[DFT-HSE06] CuAu-I ordered InGaAs2 [P-4m2], Sb on Ga's site, net spin 0 μB at charge +2 and 1 μB at charge +1: (+2/+1) CTL above the VBM = 0.52 eV, (+2/+1) CTL below the CBM = 0.11 eV